Calculated properties

Calculations on Mg2Pd3Sr (P6/mmm) with r²SCAN yield an electronic DOS at the Fermi energy of 0.33 per eV per atom. With r²SCAN, we obtain for ScZrCo2 (P4/mmm) an electronic DOS at the Fermi energy of 0.39 per eV per atom. With r²SCAN, we obtain for AlFeSc4 (C2/c) an electronic DOS at the Fermi energy of 0.87 per eV per atom. With r²SCAN, we obtain for Hf4N8ScZr3 (R-3m) an electronic DOS at the Fermi energy of 0.30 per eV per atom. With r²SCAN, we obtain for Sc4AsP2 (Cmcm) an electronic DOS at the Fermi energy of 0.47 per eV per atom. With r²SCAN, we obtain for MgRh4Sr (F-43m) an electronic DOS at the Fermi energy of 1.11 per eV per atom. With r2SCAN+rVV10, we obtain for AuSb2Sr4 (R-3m) an electronic DOS at the Fermi energy of 0.40 per eV per atom. Calculations on zirconium diphosphide (Pnma) with r²SCAN yield an electronic DOS at the Fermi energy of 0.13 per eV per atom. Calculations on Ba2CrS3 (Pnma) with r2SCAN+rVV10 yield an electronic DOS at the Fermi energy of 0.41 per eV per atom. With r²SCAN, we obtain for La4CoZn2 (P21/m) an electronic DOS at the Fermi energy of 0.83 per eV per atom. Calculations on AuBa4Sb2 (R-3m) with r2SCAN+rVV10 yield an electronic DOS at the Fermi energy of 0.57 per eV per atom. Calculations on Ca3PuTe4 (P4/mmm) with r2SCAN+rVV10 yield an electronic DOS at the Fermi energy of 0.20 per eV per atom. Calculations on CoFeLa2 (R3m) with r2SCAN+rVV10 yield an electronic DOS at the Fermi energy of 0.65 per eV per atom. With r²SCAN, we obtain for VIr (Cmcm) an electronic DOS at the Fermi energy of 0.34 per eV per atom. With r²SCAN, we obtain for La2Pd9Sn4 (P-3m1) an electronic DOS at the Fermi energy of 0.51 per eV per atom. With r²SCAN, we obtain for CrFe4Mo (F-43m) an electronic DOS at the Fermi energy of 0.56 per eV per atom.